First-principles data

Calculations on InAl2SbAs2 (P3m1) with SCAN yield a hole effective mass (harmonic mean over directions) of 0.159 m₀. Calculations on ordered HgS0.75Te0.125Se0.125 (Pm) with HISS+SOC yield a hole effective mass (harmonic mean over directions) of 0.162 m₀ and an E_mix (ref. Hg4S3Se and Hg4S3Te, both Pmn21) of 2.172 meV/atom. With r2SCAN, we obtain for ordered BaAl0.5In1.5Se2Te2 (Pm) a hole effective mass (harmonic mean over directions) of 0.750 m₀, a highest zone-center phonon frequency of the computed cell of 341.4 1/cm and an E_mix (ref. BaAl2Se2Te2 and BaIn2Se2Te2, both Cccm) of 5.098 meV/atom. With r2SCAN, we obtain for CaGaH5 (F-43m) a hole effective mass (harmonic mean over directions) of 0.476 m₀. Calculations on CuGaSiSe4 (I-4) with TASK yield a hole effective mass (harmonic mean over directions) of 0.581 m₀. With SCAN+rVV10, we obtain for In2P2S2Te5Se (P1) a hole effective mass (harmonic mean over directions) of 0.646 m₀. Calculations on YNbO4 (P2/c) with LDA yield a hole effective mass (harmonic mean over directions) of 1.726 m₀. With HSEsol, we obtain for Li2GaVO4 (I-4) (remark: doubtful) a hole effective mass (harmonic mean over directions) of 9.000 m₀.